{"compound": "BaIrPtS2O4", "space_group": "C2", "method": "DFT (PBEsol)", "remark": "doubtful", "ΔE_f [eV/atom]": -1.0}
{"compound": "BaPtZnIn", "space_group": "R3m", "method": "r2SCAN meta-GGA", "ΔE_f [eV/atom]": -0.6}
{"compound": "Fe4Pt5Pd", "space_group": "P4/mmm", "method": "PET-OMat-S (machine-learned potential)", "ΔE_f [eV/atom]": -0.2}
{"compound": "PbCdSn2TeSe3", "space_group": "Pmmm", "method": "HSE06 hybrid DFT", "remark": "doubtful: it includes the strain energy of another functional's geometry", "ΔE_f [eV/atom]": -0.4}
{"compound": "CaZrP2O8", "space_group": "C2/m", "method": "MACE-MPA-0 (machine-learned potential)", "ΔE_f [eV/atom]": -3.0}
{"compound": "BeP2", "space_group": "C2/c", "method": "WC", "remark": "doubtful: it includes the strain energy of another functional's geometry", "ΔE_f [eV/atom]": -0.3}
{"compound": "Ti2Ta2Nb2C3", "space_group": "C2/m", "method": "PET-MAD-S 1.6 (machine-learned potential)", "remark": "doubtful: it relaxed to a cell whose proportions differ from the given one's by over 8%", "ΔE_f [eV/atom]": -0.7}
{"compound": "VCo3Ni4", "space_group": "I4/mmm", "method": "DFT (PBEsol)", "ΔE_f [eV/atom]": -0.1}
{"compound": "SrHfSb2", "space_group": "R-3m", "method": "r2SCAN meta-GGA", "ΔE_f [eV/atom]": -0.9}
{"compound": "Hg4Zn3Cd3S6Te4", "space_group": "Cm", "method": "r2SCAN meta-GGA", "ΔE_f [eV/atom]": -0.5}
{"compound": "NbCrS5", "space_group": "P21/m", "method": "HSE06 hybrid DFT", "remark": "doubtful: it includes the strain energy of another functional's geometry", "ΔE_f [eV/atom]": -0.9}
{"compound": "PdAsS", "space_group": "P213", "method": "DFT-LDA", "remark": "doubtful: it includes the strain energy of another functional's geometry", "ΔE_f [eV/atom]": -0.5}
{"compound": "Hf5BN4", "space_group": "I4/m", "method": "DFT (PBEsol)", "ΔE_f [eV/atom]": -1.8}
{"compound": "SrLaAgSTe2", "space_group": "Cmcm", "method": "PET-MAD-S 1.6+D3(BJ) (machine-learned potential)", "ΔE_f [eV/atom]": -1.7}
{"compound": "P2WO8", "space_group": "P-3m1", "system": "2D slab, 1 layer", "method": "DFT (PBEsol)", "remark": "doubtful: it includes the strain energy of another functional's geometry", "ΔE_f [eV/atom]": -2.0}
{"compound": "NbPd12Al3", "space_group": "P4/mmm", "method": "r2SCAN meta-GGA", "ΔE_f [eV/atom]": -0.6}
{"compound": "CrAl2", "space_group": "I41/amd", "method": "MACE-MPA-0 (machine-learned potential)", "ΔE_f [eV/atom]": 0.0}
{"compound": "HfGeO4", "space_group": "I41/amd", "method": "MACE-MPA-0+D3(BJ) (machine-learned potential)", "ΔE_f [eV/atom]": -2.8}
{"compound": "Cr2Nb2C3Si", "space_group": "P3m1", "method": "mBEEF", "remark": "doubtful: it includes the strain energy of another functional's geometry", "ΔE_f [eV/atom]": -0.2}
{"compound": "MgLuAlO4", "space_group": "R3m", "method": "SevenNet-l3i5 (machine-learned potential)", "ΔE_f [eV/atom]": -3.1}
{"compound": "YSc2N3", "space_group": "P4/nmm", "method": "PET-OMAD-S (machine-learned potential)", "ΔE_f [eV/atom]": -2.0}
{"compound": "Ta2Ir2Au", "space_group": "P4/mbm", "method": "optB88-vdW", "remark": "doubtful: it includes the strain energy of another functional's geometry", "ΔE_f [eV/atom]": -0.4}
{"compound": "ZrCuAl", "space_group": "P-62m", "method": "HSE06 hybrid DFT", "remark": "doubtful: it includes the strain energy of another functional's geometry", "ΔE_f [eV/atom]": -0.5}
{"compound": "Na3MoO3F3", "space_group": "R3", "method": "r2SCAN meta-GGA", "ΔE_f [eV/atom]": -2.7}
{"compound": "ordered Ta0.375Nb0.625", "space_group": "Im-3m", "method": "r2SCAN meta-GGA", "ΔE_f [eV/atom]": 0.0}
{"compound": "WMoVSe6", "space_group": "Cm", "system": "2D slab, 1 layer", "method": "DFT-LDA", "remark": "doubtful: it includes the strain energy of another functional's geometry", "ΔE_f [eV/atom]": -0.6}
{"compound": "ZrAuIn", "space_group": "P-62m", "method": "DFT (PBEsol)", "ΔE_f [eV/atom]": -0.5}
{"compound": "Hf5Te8", "space_group": "C2/m", "method": "MACE-MPA-0 (machine-learned potential)", "ΔE_f [eV/atom]": -0.8}
{"compound": "La3Y2LuO9", "space_group": "P3m1", "method": "DFT (PBEsol)", "ΔE_f [eV/atom]": -3.3}
{"compound": "Pt5Cu7", "space_group": "P3m1", "method": "OFR2", "remark": "doubtful: it includes the strain energy of another functional's geometry", "ΔE_f [eV/atom]": -0.1}
{"compound": "Mg3LaY2Zn6In3", "space_group": "C2", "method": "SOGGA", "remark": "doubtful: it includes the strain energy of another functional's geometry", "ΔE_f [eV/atom]": -0.3}
{"compound": "SnWMoSe6", "space_group": "Cm", "method": "PET-OMat-S (machine-learned potential)", "remark": "doubtful: it includes the strain energy of another functional's geometry", "ΔE_f [eV/atom]": -0.3}